samarium telluride (Sm2Te3) in Pnma
functional: Boltzmann equation in the hybrid HSE06
remark: k-mesh untested
ratio of the largest to the smallest principal lattice thermal conductivity at 300 K calculated with the HSE06 hybrid functional: 1.64
lowest principal lattice thermal conductivity κ_lat at T = 300 K with the HSE06 hybrid functional: 1.35 W/mK
direction-averaged lattice thermal conductivity κ_lat at 300 K from the HSE06 phonon BTE: 1.70 W/mK

wolframite-type MoNiO4
functional: Boltzmann equation in the hybrid HSE06
remark: without scattering by spins
ratio of the largest to the smallest principal lattice thermal conductivity at 300 K calculated with the HSE06 hybrid functional: 2.18
lowest principal lattice thermal conductivity κ_lat at T = 300 K with the HSE06 hybrid functional: 4.43 W/mK
direction-averaged lattice thermal conductivity κ_lat at 300 K from the HSE06 phonon BTE: 6.72 W/mK

barium strontium titanium oxide (BaSr3Ti4O12) in I4mm
functional: Boltzmann equation in the hybrid HSE06
ratio of the largest to the smallest principal lattice thermal conductivity at 300 K calculated with the HSE06 hybrid functional: 1.59
lowest principal lattice thermal conductivity κ_lat at T = 300 K with the HSE06 hybrid functional: 2.94 W/mK
mean relative phonon linewidth at 300 K (HSE06): 6.1 %
direction-averaged lattice thermal conductivity κ_lat at 300 K from the HSE06 phonon BTE: 4.10 W/mK

MnBaTeO6 in P312
functional: Boltzmann equation in the hybrid HSE06
remark: without scattering by spins
ratio of the largest to the smallest principal lattice thermal conductivity at 300 K calculated with the HSE06 hybrid functional: 2.28
lowest principal lattice thermal conductivity κ_lat at T = 300 K with the HSE06 hybrid functional: 4.40 W/mK
direction-averaged lattice thermal conductivity κ_lat at 300 K from the HSE06 phonon BTE: 8.16 W/mK

copper vanadium oxide (CuV2O6) in P-1
functional: Boltzmann equation in the hybrid HSE06
remark: without scattering by spins
ratio of the largest to the smallest principal lattice thermal conductivity at 300 K calculated with the HSE06 hybrid functional: 2.76
lowest principal lattice thermal conductivity κ_lat at T = 300 K with the HSE06 hybrid functional: 2.36 W/mK
direction-averaged lattice thermal conductivity κ_lat at 300 K from the HSE06 phonon BTE: 4.47 W/mK